Calculated properties

Si on La's site next to a vacancy of O in hexagonal La2O3 in P-3m1 (charge 0, spin 1/2, on the O site with 4 La at a mean 2.39 Å, about Cs symmetry, nucleus: La with 6 O at 2.38 to 2.76 Å, with the most spin, mean of 2 alike) was studied in PBEsol on HSE06 geometries (remark: hardly checked against measurements for such a metal; this charge is never the stable one; the orbital term is left out, and may be large; the isotropic part lacks core polarization), where its isotropic ¹³⁹La hyperfine coupling a equals 104 MHz and its axial ¹³⁹La hyperfine coupling b (A∥ = a + 2b) equals 15.5 MHz.